Simulation summary

Within rVV10, C2 Si1 Zr1 (Cm) (remark: doubtful: it includes the strain energy of another functional's geometry) is found to have a formation enthalpy of -0.08 eV/atom. N2 O1 Ti2 (Cmc2<sub>1</sub>) was studied in r2SCAN meta-GGA, where its formation enthalpy equals -2.07 eV/atom. Within MACE-MPA-0 (machine-learned potential), LiMg2Ag (Fm-3m) is found to have a formation enthalpy of -0.21 eV/atom. Be1 Cd2 Mg1 Se4 (Pmm2) was studied in DFT-LDA (remark: doubtful: it includes the strain energy of another functional's geometry), where its formation enthalpy equals -0.74 eV/atom. Mo1 Si6 Ta1 Ti1 (P2) was studied in DFT (PBEsol), where its formation enthalpy equals -0.61 eV/atom. Ga1 N2 O1 Ta1 (C2/m) was studied in MACE-MPA-0 (machine-learned potential), where its formation enthalpy equals -1.10 eV/atom. As measured, Mn4 N1 (Pm-3m) has a formation enthalpy of -131 kJ/mol (ε, solution calorimetry). Mn4 N1 (Pm-3m) was studied in revTPSS (remark: doubtful: it includes the strain energy of another functional's geometry), where its formation enthalpy equals -0.17 eV/atom. Within DFT (PBE), CaNi2Ge2 (I4/mmm) is found to have a formation enthalpy of -0.54 eV/atom. Within PW91, SnSiO4 (I-4) is found to have a formation enthalpy of -2.05 eV/atom. Cr2 N2 V1 W1 (P4mm) was studied in r2SCAN meta-GGA (remark: doubtful: it includes the strain energy of another functional's geometry), where its formation enthalpy equals -0.48 eV/atom. Within DFT (PBE), Ag3 In3 Sn2 (Pmm2) is found to have a formation enthalpy of 0.07 eV/atom. PbMo3C2Ge2 (Cmm2) was studied in DFT (PBE), where its formation enthalpy equals 0.66 eV/atom. Within DFT (PBE), ordered Ge<sub>0.25</sub>Si<sub>0.75</sub>C (Cm) (remark: doubtful: it includes the strain energy of another functional's geometry) is found to have a formation enthalpy of -0.07 eV/atom. Within PET-OMat-S (machine-learned potential), WNbAl10 (P312) is found to have a formation enthalpy of -0.19 eV/atom. Al3 Ti1 Zn1 Zr3 (Pm) was studied in PET-OMat-S (machine-learned potential), where its formation enthalpy equals -0.37 eV/atom. HfZr2S6 (P-3m1) was studied in PET-MAD-S 1.6+D3(BJ) (machine-learned potential), where its formation enthalpy equals -1.90 eV/atom. C3 Hf2 N1 Zr2 (R-3m) was studied in DFT (PBEsol), where its formation enthalpy equals -1.26 eV/atom. Within DFT (PBEsol), ordered In<sub>0.5</sub>Al<sub>0.5</sub>Sb (P3m1) is found to have a formation enthalpy of -0.09 eV/atom. Cr1 Mo3 N4 (P2/m) was studied in DFT (PBEsol) (remark: doubtful: it includes the strain energy of another functional's geometry), where its formation enthalpy equals -0.59 eV/atom. Within MACE-MPA-0 (machine-learned potential), N4 W1 Zn3 (Pmc2<sub>1</sub>) is found to have a formation enthalpy of -0.16 eV/atom. La2 O4 Zn1 (Cmce) was studied in SCAN (remark: doubtful: it includes the strain energy of another functional's geometry), where its formation enthalpy equals -3.13 eV/atom. Within r2SCAN meta-GGA, HfTa4W2C7 (R3m) is found to have a formation enthalpy of -0.53 eV/atom. Within r²SCAN+rVV10, Pd1 Pt1 S2 Te2 (Pm) (remark: doubtful: it includes the strain energy of another functional's geometry) is found to have a formation enthalpy of -0.38 eV/atom. Within DFT (PBEsol), Ga1 In1 S3 (R-3) (remark: doubtful: it includes the strain energy of another functional's geometry) is found to have a formation enthalpy of -0.55 eV/atom. Ga2 Sn2 Te5 (P-3m1) was studied in SCAN (remark: doubtful: it includes the strain energy of another functional's geometry), where its formation enthalpy equals -0.15 eV/atom. Within PBE+D3(BJ), Hf2 S2 Se1 Te1 (P3m1) is found to have a formation enthalpy of -1.37 eV/atom. As2 P1 Sc2 Tl1 (P-6m2) was studied in SevenNet-l3i5 (machine-learned potential), where its formation enthalpy equals -0.49 eV/atom. Co2 Ga1 Nb3 (Fd-3m) was studied in DFT (PBE), where its formation enthalpy equals -0.18 eV/atom. Cd2 Fe1 O5 Si1 (P4/nmm) was studied in PBE+U, where its formation enthalpy equals -2.07 eV/atom. Within SevenNet-l3i5+D3(BJ) (machine-learned potential), Sn2GeSiO8 (I-4) is found to have a formation enthalpy of -1.87 eV/atom. Within rev-vdW-DF2, MgSnO2 (P4/nmm) is found to have a formation enthalpy of -1.96 eV/atom. K3 Mn1 O4 Rb3 (P6<sub>3</sub>mc) was studied in PBE+U, where its formation enthalpy equals -1.38 eV/atom.